crystal & symmetry & theory & result \\
\hline
Zn2IrNiGe & P3m1 & DFT (r2SCAN) & theoretical density 10.28 g/cm3; energy relative to competing phases 114 meV per atom; cohesive energy (E_coh) 3.90 eV per atom; density of states at the Fermi energy 0.51 per eV per atom \\
PtHgS2 & P2_1/c & DFT (r2SCAN) & bulk modulus 56 GPa \\
GaAgP2S6 & P-31c & r2SCAN+rVV10 & theoretical density 3.50 g/cm3; energy relative to competing phases 19 meV per atom; cohesive energy (E_coh) 3.57 eV per atom \\
LuCsSe2 & P6_3/mmc & DFT (PBE) & theoretical density 6.09 g/cm3; energy relative to competing phases -61 meV per atom; cohesive energy (E_coh) 4.20 eV per atom \\